First-principles data

TASK gives MgScCo4B4 [P4/mmm] a DOS within ~0.4 eV of EF of 0.367 states/eV per atom.